First-principles data

dissociation of adsorbed HCO into CH* and O* on Ni-terminated δ-Ni2Si(100) (lattice parameters b < a < c) bearing 15.3 Si atoms per nm², 1.05 nm² cell by r2SCAN+rVV10//rev-vdW-DF2 (remark: not checked against measurements) → ΔrE for separately adsorbed species -1.93 eV
3C-SiC (F-43m), Ag on Si's site, 3C polytype, charge 0, spin 3/2, about Td symmetry, nucleus: Si with 4 C at 1.89 Å, 4.36 Å from the atom with the most spin, mean of 6 alike by HSE06 (remark: the isotropic part lacks core polarization) → smallest-magnitude principal value of the ²⁹Si hyperfine tensor 0.27 MHz, intermediate-magnitude principal value of the ²⁹Si hyperfine tensor 0.56 MHz, silicon-29 hyperfine interaction along the principal axis of strongest coupling 0.66 MHz
F_O in amorphous In-Ga oxide (In:Ga = 2:1) by HSE06 (relaxed in HSE06) (remark: a learned potential made the glass; not checked against measurements; the sites that gave a value needn't be typical; some of the neutral vacancies are shallow in r2SCAN, and may ionise in a larger cell) → standard deviation over sites of the Fermi level, counted upwards from the conduction band minimum, at which the ion takes two electrons and parts into a neutral O vacancy and a distant ion (charge +1) 0.14 eV
1T-HfS2 (P-3m1), interstitial Ru, in the growth that favours it most, with chemical potentials relative to the elements of 0 eV for Ru by r2SCAN+rVV10 with HSE06 band edges (remark: a lower state may be missing; not converged with the cell's size; not checked against measurements) → defect formation energy of the +4 charge state for EF at the valence band edge -1.55 eV, defect formation energy of the +3 charge state for EF at the valence band edge -1.58 eV
the reaction Ni(tmeda)Cl2* → Ni(tmeda)Cl* + Cl* on Ni/Si-terminated NiSi(111) precovered with 5.2 Cl per nm², 1.54 nm² cell, tmeda: tetramethylethylenediamine by harmonic transition-state theory on RPBE//rev-vdW-DF2 (remark: the layer rearranges into a higher form than its reference, and a lower one may exist; the search may have missed a lower arrangement of the layer; may be too fast, as any rise to the separated fragments isn't counted; may be bound too weakly, as this method favours another spin; the reactant is unbound in this method, so this means little) → log10(k1/s⁻¹), forward step, T = 200 °C 10.8, log10(k1/s⁻¹), forward step, T = 300 °C 11.1, log10(k1/s⁻¹), forward step, T = 400 °C 11.4
reaction Co(tmeda)Cl2(g) + 5/2 Al(CH3)2Cl(g) → CoAl(s) + 3/2 AlCl3(g) + 9/2 C2H2(g) + 2 HCN(g) + 10 H2(g), tmeda: tetramethylethylenediamine by rev-vdW-DF2 (remark: this method missed its lab check, putting depositions too far uphill) → electronic energy change of the reaction, ΔE 15.46 eV, reaction free energy ΔG(T = 200 °C, pi = 1 bar for each gas) 4.05 eV, reaction free energy ΔG(T = 300 °C, pi = 1 bar for each gas) 2.19 eV, reaction free energy ΔG(T = 400 °C, pi = 1 bar for each gas) 0.30 eV
GaAl3P4 (#215), Sr substitutional on Ga, an ordered alloy by DD-RSH-CAM (remark: this method missed its lab check on levels) → zero-phonon energy for electron capture at a centre of charge 0 1.67 eV, relaxation energy E_rel (electron capture, initial charge 0) 0.23 eV, average phonon energy ⟨ħω⟩ for electron trapping at a defect of charge 0 35 meV, classical barrier for electron capture by multiphonon emission at a center of charge 0 2.23 eV, emission peak energy for radiative electron capture in charge state 0 1.44 eV, 300 K emission peak width (FWHM) for capture of a CBM electron by the 0 charge state 0.28 eV
clean Ge(001)-(2×1) surface, εxx = εyy = −3.0%, neutral Ga atom on Ge's site, 1.20 nm² cell by rev-vdW-DF2//r2SCAN+rVV10 (remark: r2SCAN+rVV10 missed its lab check) → ΔE(9→6), negative when favorable 0.00 eV
In-Y co-doped h-BN-like AlN (4.17% In, 4.17% Y of cation sites), constrained to be planar, stress-free, one quasi-random Al44In2Y2N48 cell by r2SCAN+rVV10 → effective coordination number of aluminum 4.5, average bond length of Al 1.952 Å, effective coordination number of indium 4.9, average bond length of In 2.147 Å, effective coordination number of yttrium 4.9, average bond length of Y 2.198 Å
Al migration along the hcp Ru (10-12)[1-210] symmetric tilt GB by RPBE (remark: the same calculation in r2SCAN missed its lab check) → activation enthalpy of diffusion in the [1-210] direction, including any defect formation enthalpy 3.35 eV, activation enthalpy of diffusion in the [10-1-1] direction, including any defect formation enthalpy 3.72 eV
H_Al defect 4.7 Å below the Al(111) surface, H sits at the side of the vacancy, whose formation is included by BEEF-vdW on rescaled rev-vdW-DF2 geometries (remark: the same calculation in rev-vdW-DF2 missed its lab check on pure metals) → substitutional energy of H in place of Al (H from ½ H2 gas, Al to bulk Al) 1.19 eV
cleavage of TiI4* into TiI3* + I* on a C54-type TiSi2(111) slab terminated by Si and pre-covered by 5.9 I per nm², 1.36 nm² cell by RPBE//rev-vdW-DF2 (remark: the layer has a lower arrangement that the search missed; the surface itself rearranges; only an estimate, as no saddle converged) → Ea,app (from the gas-phase reactant) 4.86 eV
Pt(111), with a quarter layer of O in fcc hollows (2×2), C atom (in C9H15Pt; bonded to 3 H and Pt; 4.4 Å above the adsorbate-free surface's top heavy atom; one of 2 alike) of the adsorbed product of the step Pt(MeCp)Me3 → C9H15Pt* + H* (Pt(MeCp)Me3 dissociates at a C-H bond of the ring's methyl), coverage 0.94 per nm² by RPBE ΔSCF on r2SCAN+rVV10 geometries (remark: not checked against measurements; the program warned about the relaxation's electronic state; the product may have lower forms; a charge-transfer final state, so the main line may lie higher) → C 1s BE shift (adsorbate-free surface WF added, ref. C bonded to 3 H and Pt in MeCpPtMe3 gas) 0.03 eV
surface reaction NH3* + F* ⟶ NH2* + HF* over a ZrSi2(021) slab with Si termination, in the c < a < b axis setting by r2SCAN+rVV10//rev-vdW-DF2 (remark: not checked against measurements) → ΔrE for separately adsorbed species 0.54 eV
anatase TiO2 (#141), Y substitutional on Ti, charge 0, spin 1/2, about C2v symmetry, nucleus: O with 3 Ti at 1.91 to 2.00 Å, 2.67 Å from the atom with the most spin, mean of 4 alike by PBEsol on HSE06 geometries (remark: a lower, rearranged state exists; the sign means little, as η is near 1) → electric quadrupole interaction constant eQV_zz/h of O-17 1.14 MHz
AlN, complex of a Li substitutional on Al and a Ti substitutional on Al, charge -2, spin 1/2, about Cs symmetry, nucleus: N with 3 Al at 1.85 to 1.89 Å and 1 Ti at 2.03 Å, 2.03 Å from the atom with the most spin, mean of 2 alike by r2SCAN on HSE06 geometries (remark: in a test radical the isotropic part was over 25% off the all-electron value) → ¹⁴N isotropic hyperfine coupling constant -1.00 MHz, dipolar hyperfine coupling T of ¹⁴N (A∥ = A_iso + 2T) 1.05 MHz
bare (0001)-oriented Co, band of the bend of NH bonded to C and two Co (mixed with the bend of CH bonded to two C; the highest in wavenumber of 3 such; one mode per cell) at the reacting site after the step aniline → NHPh* + H* (aniline dissociates at a bond to H), 0.8 nm² cell by PBEsol (remark: such values missed their lab check in r2SCAN+rVV10; the product may have lower forms) → harmonic vibrational wavenumber ν̃ 1098 cm-1
TaN (#189), Pt diffusion by exchange with a vacancy, on Ta's site, paired with a vacancy of Ta, rich limits set by the pure elements or spontaneous vacancies, ignoring other compounds by RPBE on r2SCAN geometries (remark: the same calculation in r2SCAN missed its lab check; may not be converged with the cell's size; diffusion in real samples may be far faster) → activation energy of diffusion with equilibrium vacancies, Ta-rich 5.53 eV, activation energy of diffusion with equilibrium vacancies, N-rich 3.56 eV
HfZrO4 (#7), W substitutional on Hf, polar orthorhombic phase, Hf and Zr in alternate (001) planes, charge +1, spin 1/2, about C1 symmetry, nucleus: Zr with 7 O at 2.02 to 2.27 Å, 3.42 Å from the atom with the most spin by PBEsol on HSE06 geometries → net spin within the atom's Voronoi cell 0.014 electrons
Fe (Im-3m), in shear on (123) along [-1-11], other stresses relaxed by RPBE (remark: functionals differ widely for this metal) → true shear stress at a shear strain of 17.5% 5.32 GPa, true shear stress at a shear strain of 21% 5.16 GPa
monoclinic HfO2, complex of a Ba substitutional on Hf and a W substitutional on Hf, charge -2, spin 1, about C1 symmetry, nucleus: W with 7 O at 1.94 to 2.27 Å, part of the defect and with the most spin by HSE06 (remark: transition-metal guests' couplings missed their lab check; much of the isotropic part may be the PAW potential's error; the PAW potential made test molecules' isotropic parts too large; the orbital term is left out, and may be large; the isotropic part lacks core polarization; in a test radical the isotropic part was over 25% off the all-electron value) → principal ¹⁸³W hyperfine coupling constant (smallest in magnitude) -156 MHz, principal ¹⁸³W hyperfine coupling constant (second largest in magnitude) -174 MHz, largest-magnitude principal value of the ¹⁸³W hyperfine tensor -192 MHz
gas-phase reaction cyclo[CH2CH2CHCHCHCHCHCH] → cyclo[CCCH2CH2CHCHCHCH] + H2 by PBE0-D3(BJ) (remark: not checked against measurements) → reaction enthalpy at 298 K 152.0 kJ mol⁻¹, reaction entropy ΔS at T = 298 K and p = 1 bar 129 J/(mol K)
m-ZrO2, complex of a Ge substitutional on Zr and a La substitutional on Zr, charge 0, spin 1/2, about C1 symmetry, nucleus: Ge with 6 O at 1.87 to 2.03 Å, part of the defect, 2.92 Å from the atom with the most spin by r2SCAN on HSE06 geometries (remark: a lower, rearranged state exists) → ⁷³Ge quadrupolar coupling constant 5.61 MHz, net spin within the atom's Voronoi cell -0.004 electrons
HfSiO4 in the amorphous state, reaction Hf-O + CH3OH → Hf-OCH3 + H-O of one molecule with one Hf-O bond, lowest found in a search over such bonds by PBE0-D3(BJ) on r2SCAN+rVV10 geometries (remark: the same calculation in r2SCAN+rVV10 missed its lab check on reaction energies; a learned potential made the glass; the search is unsure in glasses with a metal; the attacked bond doesn't fully break) → reaction energy relative to the gas-phase molecule and the pristine glass (negative = exothermic) -1.35 eV
Si, complex of a Ge substitutional and a C interstitial, net spin 1 μB at charge +1 and 0 μB at charge 0 by HSE06 → generalised configuration coordinate offset ΔQ between the +1 and 0 charge states 0.91 amu^½ Å, maximum atomic displacement between charge states +1 and 0 0.08 Å
amorphous InGaZnO4, O atom (neighbours Ga at 1.94 Å (which has 3 O), Zn at 1.97 Å (4 O), In at 2.12 Å (5 O), Zn at 2.14 Å (4 O); 3.43 Å from the defect) at an O vacancy holding one H (charge 0; as H on metal; the missing O was bonded to 1 Ga and 2 Zn; nearest metals Ga at 1.9 Å, Zn at 1.9 Å, Zn at 2.2 Å, Zn at 3.4 Å and Ga at 3.8 Å) by HSE06 on r2SCAN geometries (remark: a learned potential made the glass; it may ionize in a larger cell; this form is never the stable one in HSE06) → s-orbital spin population in the atom's PAW sphere 0.014 electrons, p-projected spin density integrated over the atomic PAW sphere 0.053 electrons
bare α-quartz SiO2(0001), closed by siloxane bridges, etch step (*O)2SiF2 + HF(g) → (*O)SiF3 + *OH (HF breaking the Si-O back bond; once the site has reacted with 2 HF), 1.44 nm² cell by HSE06-D3(BJ)//r2SCAN+rVV10 with a ωB97M-V cluster correction (remark: r2SCAN+rVV10 missed its lab check on barriers) → Ea (from the adsorbed state) 0.91 eV, TS energy relative to isolated reactants 0.68 eV, energy barrier for the reverse reaction 0.93 eV
amorphous In-Ga-Zn oxide (In:Ga:Zn = 1:4:1), O atom (neighbours Ga at 1.93 Å (which has 5 O), Zn at 1.98 Å (4 O), Ga at 1.98 Å (5 O), Ga at 2.05 Å (5 O)), defect-free, quenched sample 7, 1 eV broadening, energy scale calibrated to ZnO's measured peak by r2SCAN with a full core hole (remark: such values missed their lab check; a learned potential made the glass) → onset energy of the oxygen K-edge NEXAFS spectrum at the 0.25 Mb level 532.96 eV, O K-edge XAS intensity-weighted average energy (IWAE, 528–548 eV) 538.97 eV, energy position of peak 1 of 2 in the O K-edge X-ray absorption near-edge structure 534.7 eV, E_peak (O K-edge XAS, 2nd of 2 peaks) 540.1 eV
2H-WS2, complex of a C substitutional on S and a W vacancy, 2H polytype, at the measured lattice, charge -2, C1 symmetry by HSE06 → ⟨d(C–S)⟩ over 2 S neighbors of the defect C 1.781 Å
alpha-quartz GeO2, B substitutional on Ge, net spin 2 μB at charge +1 and 1 μB at charge 0, in a metastable form at charge +1 by HSE06 + one-dimensional multiphonon theory (remark: the same atoms are lower as another defect; from an extrapolated curve; such values missed their lab check badly, and real capture can be far faster) → σp(T = 300 K) for direct multiphonon capture of a hole at a defect of charge 0 1.1e-16 cm², σp(T = 150 K) for direct multiphonon capture of a hole at a defect of charge 0 2.3e-17 cm², σp(T = 450 K) for direct multiphonon capture of a hole at a defect of charge 0 2.8e-16 cm², hole trapping coefficient at room temperature via direct multiphonon emission, trap charge state 0 prior to capture 4.1e-10 cm³/s, thermal activation energy of σp near 300 K, hole capture by the defect in charge state 0 0.06 eV
alpha-Al2O3 (#167), complex of a Ca substitutional on Al and a F substitutional on O, in its lowest form at each charge by r²SCAN (remark: not checked against measurements) → lowest principal value of the force dipole tensor at defect charge q = 0 (positive when it dilates the crystal) 14.8 eV, second-largest principal component of the elastic dipole tensor for charge state 0 (positive if the defect expands the lattice) 20.9 eV, largest eigenvalue of the defect force-dipole tensor at charge 0 (positive when the defect expands the lattice) 24.8 eV
indium gallium oxide (amorphous, 1 In per 2 Ga), O atom (bonded to 3 Ga; 3.78 Å from the defect) at an O vacancy holding one H (charge -1; as H on metal; the missing O was bonded to 3 Ga; nearest metals Ga at 1.6 Å, In at 2.2 Å, Ga at 2.3 Å, Ga at 2.9 Å and Ga at 3.4 Å) by r²SCAN (remark: such values missed their lab check; a learned potential made the glass; metals trap two of the electrons, and in HSE06 such forms are almost never as stable as charge +1) → ¹⁷O QCC (C_Q) 5.85 MHz, η (EFG) 0.34